When ordered Ta$_{0.5}$Nb$_{1.5}$O$_5$ (Pm) is calculated with r2SCAN, the crystallographic density D$_x$ is 4.278 g cm⁻³, the average nearest-neighbor distance is 1.851 Å, the lattice parameter along the a axis is 5.583 Å, the b lattice parameter is 3.550 Å, the c-axis lattice parameter is 12.14 Å and the angle between the a and c axes of the conventional cell is 90.01 deg. We ran r2SCAN on NiPd$_3$Si$_4$ (I4mm) and found that its crystallographic density D$_x$ is 7.511 g cm⁻³, its average nearest-neighbor distance is 2.413 Å, its lattice parameter along the a axis is 4.694 Å, its c-axis lattice parameter is 9.840 Å, its mean bond length at the Ni site for 10-fold coordination is 2.616 Å and its mean bond length at the Pd site for 10-fold coordination is 2.644 Å. When Au3Mg2Cu2 (I4mm) is calculated with r2SCAN, the crystallographic density D$_x$ is 11.38 g cm⁻³, the average nearest-neighbor distance is 2.707 Å, the mean bond length at the Mg site for 10-fold coordination is 2.776 Å and the mean bond length at the Cu site for 10-fold coordination is 2.758 Å. When Sc$_3$Mn$_2$CuPb$_3$ (Amm2) is calculated with PBEsol, the crystallographic density D$_x$ is 8.562 g cm⁻³, the average nearest-neighbor distance is 2.781 Å, the lattice parameter along the a axis is 4.273 Å, the b lattice parameter is 12.08 Å, the c-axis lattice parameter is 6.988 Å and the mean bond length at the Cu site for 12-fold coordination is 3.050 Å. We ran PBEsol on Fe$_{10}$GaSn$_5$ (Immm) and found that its crystallographic density D$_x$ is 9.093 g cm⁻³, its average nearest-neighbor distance is 2.511 Å, its lattice parameter along the a axis is 6.390 Å, its b lattice parameter is 8.228 Å, its c-axis lattice parameter is 8.487 Å and its mean bond length at the Ga site for 12-fold coordination is 2.691 Å. We ran r2SCAN on Ag$_3$Ga$_2$AlSeS$_5$ (P1) and found that its crystallographic density D$_x$ is 4.610 g cm⁻³, its average nearest-neighbor distance is 2.351 Å, its lattice parameter along the a axis is 5.785 Å, its b lattice parameter is 5.788 Å, its c-axis lattice parameter is 16.20 Å and its mean bond length at the Se site for 4-fold coordination is 2.529 Å. When Nb$_3$MoCoNiCu$_2$ (Pmm2) is calculated with r2SCAN, the crystallographic density D$_x$ is 8.899 g cm⁻³, the average nearest-neighbor distance is 2.588 Å, the mean bond length at the Co site for 14-fold coordination is 2.806 Å and the mean bond length at the Ni site for 14-fold coordination is 2.806 Å. When Li$_3$Hg$_2$In$_3$Se$_3$S$_5$ (P1) is calculated with HSE06, the crystallographic density D$_x$ is 4.865 g cm⁻³, the average nearest-neighbor distance is 2.487 Å, the lattice parameter along the a axis is 5.847 Å, the b lattice parameter is 5.899 Å, the c-axis lattice parameter is 11.52 Å and the mean bond length at the Se site for 4-fold coordination is 2.582 Å. When SnCSi$_6$ (I2$_1$2$_1$2$_1$) is calculated with r2SCAN, the crystallographic density D$_x$ is 3.381 g cm⁻³, the average nearest-neighbor distance is 2.184 Å, the lattice parameter along the a axis is 5.279 Å, the b lattice parameter is 5.376 Å, the c-axis lattice parameter is 20.72 Å and the mean bond length at the C site for 4-fold coordination is 1.983 Å. We ran HSE06 on AlSiO$_3$ (P$\bar{3}$1m) and found that its crystallographic density D$_x$ is 3.192 g cm⁻³, its average nearest-neighbor distance is 1.706 Å, its lattice parameter along the a axis is 4.709 Å, its c-axis lattice parameter is 5.583 Å and its mean bond length at the Si site for 3-fold coordination is 1.659 Å. We ran r2SCAN on La2MnGaO6 (R-3) and found that its crystallographic density D$_x$ is 6.945 g cm⁻³, its average nearest-neighbor distance is 2.068 Å, its lattice parameter along the a axis is 5.556 Å, its c-axis lattice parameter is 13.37 Å, its mean bond length at the Ga site for 6-fold coordination is 1.975 Å and its mean bond length at the Mn site for 6-fold coordination is 1.993 Å. When Zn$_2$SnSe$_2$S$_2$ (P2) is calculated with HSE06, the crystallographic density D$_x$ is 4.623 g cm⁻³, the average nearest-neighbor distance is 2.403 Å, the lattice parameter along the a axis is 5.442 Å, the b lattice parameter is 5.564 Å, the c-axis lattice parameter is 5.596 Å and the angle between the a and c axes of the conventional cell is 91.39 deg. When CoCu$_2$Pd$_6$ (Immm) is calculated with PBEsol, the crystallographic density D$_x$ is 11.22 g cm⁻³, the average nearest-neighbor distance is 2.635 Å, the lattice parameter along the a axis is 3.685 Å, the b lattice parameter is 8.116 Å, the c-axis lattice parameter is 8.165 Å and the mean bond length at the Pd site for 12-fold coordination is 2.682 Å. We ran rev-vdW-DF2 on In6Ga2Te5SeS2 (Cm) and found that its crystallographic density D$_x$ is 5.287 g cm⁻³, its average nearest-neighbor distance is 2.689 Å, its lattice parameter along the a axis is 34.02 Å, its b lattice parameter is 4.152 Å, its c-axis lattice parameter is 7.174 Å and its angle between the a and c axes of the conventional cell is 94.08 deg. We ran r2SCAN on Mo$_2$Si$_3$C$_5$ (Imm2) and found that its crystallographic density D$_x$ is 4.860 g cm⁻³, its average nearest-neighbor distance is 1.920 Å, its lattice parameter along the a axis is 3.177 Å, its b lattice parameter is 15.29 Å, its c-axis lattice parameter is 4.730 Å and its mean bond length at the Mo site for 4-fold coordination is 2.062 Å. We ran r²SCAN+D3(BJ) on Mg4Al3GaS10 (Cm) and found that its crystallographic density D$_x$ is 2.670 g cm⁻³, its average nearest-neighbor distance is 2.320 Å, its lattice parameter along the a axis is 30.96 Å, its b lattice parameter is 3.673 Å, its c-axis lattice parameter is 6.354 Å and its angle between the a and c axes of the conventional cell is 101.8 deg. When Na$_2$InGaS$_4$ (I$\bar{4}$) is calculated with PBEsol, the crystallographic density D$_x$ is 3.063 g cm⁻³, the average nearest-neighbor distance is 2.423 Å, the lattice parameter along the a axis is 6.406 Å, the c-axis lattice parameter is 9.479 Å and the mean bond length at the Na site for 4-fold coordination is 2.771 Å. When RbInSe$_2$ (C2/m) is calculated with HSE06, the crystallographic density D$_x$ is 5.152 g cm⁻³, the average nearest-neighbor distance is 2.952 Å and the mean bond length at the Se site for 3-fold coordination is 2.795 Å. When Zr$_2$IClBr$_4$ (Amm2) is calculated with r²SCAN+D3(BJ), the crystallographic density D$_x$ is 4.288 g cm⁻³, the average nearest-neighbor distance is 2.677 Å, the lattice parameter along the a axis is 6.264 Å, the b lattice parameter is 11.68 Å, the c-axis lattice parameter is 7.032 Å and the mean bond length at the I site for 2-fold coordination is 2.862 Å. When Y$_2$CBrCl (P1) is calculated with HSE06+D3, the crystallographic density D$_x$ is 4.388 g cm⁻³, the average nearest-neighbor distance is 2.634 Å, the lattice parameter along the a axis is 6.433 Å, the b lattice parameter is 6.434 Å, the c-axis lattice parameter is 9.888 Å and the mean bond length at the Br site for 3-fold coordination is 2.889 Å. When Hf$_4$Zr$_4$C$_4$N (C2/m) is calculated with r2SCAN, the crystallographic density D$_x$ is 9.461 g cm⁻³, the average nearest-neighbor distance is 2.270 Å, the lattice parameter along the a axis is 11.26 Å, the b lattice parameter is 6.606 Å, the c-axis lattice parameter is 6.602 Å and the angle between the a and c axes of the conventional cell is 125.3 deg. We ran HSE06 on Mg$_2$Ge$_2$Sb$_3$As (C2) and found that its crystallographic density D$_x$ is 4.464 g cm⁻³, its average nearest-neighbor distance is 2.570 Å, its lattice parameter along the a axis is 13.34 Å, its b lattice parameter is 6.340 Å, its c-axis lattice parameter is 6.265 Å and its angle between the a and c axes of the conventional cell is 117.1 deg. We ran r2SCAN on Fe2AlCd11 (Cm) and found that its crystallographic density D$_x$ is 8.110 g cm⁻³, its average nearest-neighbor distance is 2.722 Å, its lattice parameter along the a axis is 7.157 Å, its b lattice parameter is 8.411 Å, its c-axis lattice parameter is 9.358 Å and its angle between the a and c axes of the conventional cell is 91.39 deg. We ran r2SCAN on Ta7W (P-4m2) and found that its crystallographic density D$_x$ is 16.52 g cm⁻³, its average nearest-neighbor distance is 2.700 Å, its lattice parameter along the a axis is 5.287 Å, its c-axis lattice parameter is 5.217 Å, its mean bond length at the W site for 12-fold coordination is 3.031 Å and its mean bond length at the Ta site for 12-fold coordination is 3.003 Å. We ran r2SCAN on Co2Cu2In2BiSb (Pm) and found that its crystallographic density D$_x$ is 9.734 g cm⁻³, its average nearest-neighbor distance is 2.595 Å, its lattice parameter along the a axis is 5.252 Å, its b lattice parameter is 3.970 Å, its c-axis lattice parameter is 6.590 Å and its angle between the a and c axes of the conventional cell is 90.74 deg. When ScRu2CP (Cmcm) is calculated with r2SCAN, the crystallographic density D$_x$ is 6.988 g cm⁻³, the average nearest-neighbor distance is 2.081 Å, the lattice parameter along the a axis is 3.588 Å, the b lattice parameter is 11.23 Å, the c-axis lattice parameter is 6.841 Å and the average nearest-neighbor distance for ruthenium atoms is 1.847 Å. When Ag$_3$Ga$_2$AlS$_6$ (I$\bar{4}$) is calculated with r2SCAN, the crystallographic density D$_x$ is 4.416 g cm⁻³, the average nearest-neighbor distance is 2.342 Å, the lattice parameter along the a axis is 5.743 Å, the c-axis lattice parameter is 31.12 Å and the mean bond length at the S site for 4-fold coordination is 2.417 Å. When BaBi$_2$B$_2$O$_7$ (R32) is calculated with HSE06, the crystallographic density D$_x$ is 6.584 g cm⁻³, the average nearest-neighbor distance is 1.685 Å, the lattice parameter along the a axis is 5.141 Å, the c-axis lattice parameter is 22.77 Å and the mean bond length at the Bi site for 3-fold coordination is 2.064 Å. When ordered Mo$_{0.25}$W$_{0.75}$Pt$_2$ (C2/m) is calculated with r2SCAN, the crystallographic density D$_x$ is 20.09 g cm⁻³, the average nearest-neighbor distance is 2.730 Å, the lattice parameter along the a axis is 9.210 Å, the b lattice parameter is 8.309 Å, the c-axis lattice parameter is 4.836 Å and the angle between the a and c axes of the conventional cell is 99.53 deg. When La$_4$P$_4$SeS$_3$ (Pmn2$_1$) is calculated with r2SCAN, the crystallographic density D$_x$ is 4.985 g cm⁻³, the average nearest-neighbor distance is 2.683 Å, the lattice parameter along the a axis is 5.664 Å, the b lattice parameter is 5.770 Å, the c-axis lattice parameter is 17.42 Å and the mean bond length at the S site for 5-fold coordination is 2.960 Å. We ran r2SCAN on ordered Ir$_2$Si$_{0.5}$Ge$_{0.5}$ (Pmn2$_1$) and found that its crystallographic density D$_x$ is 17.37 g cm⁻³, its average nearest-neighbor distance is 2.454 Å, its lattice parameter along the a axis is 4.024 Å, its b lattice parameter is 5.344 Å, its c-axis lattice parameter is 7.730 Å and its mean bond length at the Si site for 7-fold coordination is 2.490 Å. We ran r2SCAN on Pd10InHgSe2 (I4/mmm) and found that its crystallographic density D$_x$ is 10.97 g cm⁻³, its average nearest-neighbor distance is 2.633 Å, its lattice parameter along the a axis is 5.730 Å, its c-axis lattice parameter is 14.18 Å, its mean bond length at the In site for 12-fold coordination is 2.846 Å and its mean bond length at the Hg site for 12-fold coordination is 2.861 Å.